Crystal	Functional	Remark	ΔE_rxn (species adsorbed separately) [eV]
*Ru(C2H5) → *Ru(C2H4) + *H over Ru(0001)	optB88-vdW//rev-vdW-DF2	this method puts whole depositions too far uphill	-0.19
conversion of adsorbed CH2CCH and adsorbed oxygen into adsorbed CHCCH and adsorbed OH on Mo(110)	optB88-vdW//rev-vdW-DF2	not checked against measurements	0.87